Simulation summary

formula	space group	method	result	experiment
TiAl3-type Pd3In	I4/mmm	r²SCAN	theoretical density 11.27 g/cm³; formation energy ΔE<sub>cp</sub> relative to the most competing phases 6 meV atom⁻¹; cohesive energy E<sub>c</sub> 4.17 eV atom⁻¹; total density of states (TDOS) at E<sub>F</sub> 0.34 per eV per atom	-
rhombohedral Mn<sub>4</sub>Fe<sub>3</sub>Al	R-3m	r²SCAN	theoretical density 6.76 g/cm³; formation energy ΔE<sub>cp</sub> relative to the most competing phases 147 meV atom⁻¹; cohesive energy E<sub>c</sub> 3.76 eV atom⁻¹; total density of states (TDOS) at E<sub>F</sub> 0.73 per eV per atom	-
monoclinic sodium trihydrogen selenite (NaH<sub>3</sub>Se<sub>2</sub>O<sub>6</sub>)	P2<sub>1</sub>/c	r2SCAN+rVV10	theoretical density 3.39 g/cm³; formation energy ΔE<sub>cp</sub> relative to the most competing phases -8 meV atom⁻¹; cohesive energy E<sub>c</sub> 3.67 eV atom⁻¹	density = 3.18 g/cm³ (298 K, X-ray density, X-ray diffraction)
Lu(SeO3)F	P21/m	r2SCAN+rVV10	theoretical density 5.65 g/cm³; formation energy ΔE<sub>cp</sub> relative to the most competing phases 23 meV atom⁻¹; cohesive energy E<sub>c</sub> 5.36 eV atom⁻¹	-
cubic Zr<sub>2</sub>MoPd	Fm-3m	r²SCAN	theoretical density 8.71 g/cm³; formation energy ΔE<sub>cp</sub> relative to the most competing phases 61 meV atom⁻¹; cohesive energy E<sub>c</sub> 5.62 eV atom⁻¹; total density of states (TDOS) at E<sub>F</sub> 0.43 per eV per atom	-